Calculated properties

| formula | space group | method | bulk elastic modulus [GPa] |
|---|---|---|---|
| triclinic C₃₀H₂₄Cl₆N₄O₈Zn₂ | P1̄ | r2SCAN+rVV10 | 14 |
| hexagonal Ti₄GeN₂S | P6̄m2 | DFT-r2SCAN | 184 |
| CaLa5S6 | C2/m | r2SCAN+rVV10 | 83 |
| cubic Ta₃Zn₃N | Fd3̄m | DFT-r2SCAN | 203 |
| tetragonal DyMn₄Al₈ | I4/mmm | DFT-r2SCAN | 97 |
| orthorhombic Ca₃Cu₂ | Cmc2₁ | r2SCAN+rVV10 | 30 |
| monoclinic Ag₅Si₂S₇ | Cc | DFT-r2SCAN | 53 |
| monoclinic C₅H₈N₄O₃ | P2₁ | r2SCAN+rVV10 | 16 |
| triclinic C₅H₁₅NO₆P₂ | P1̄ | r2SCAN+rVV10 | 13 |
| tetragonal MgHfBi | P4/nmm | DFT-r2SCAN | 70 |
| rhombohedral Y₃N₂ | R3̄m | r2SCAN+rVV10 | 102 |
| triclinic C₈H₂₂MnSi₂ | P1̄ | r2SCAN+rVV10 | 12 |
| rhombohedral CaPd₄ZnSb₂ | R3̄m | DFT-r2SCAN | 78 |
| rhombohedral YB | R3̄m | r2SCAN+rVV10 | 84 |
| Sr4Rh3Zn | Pmm2 | DFT-r2SCAN | 41 |
| monoclinic Y₂VO₅ | C2/c | r2SCAN+U | 96 |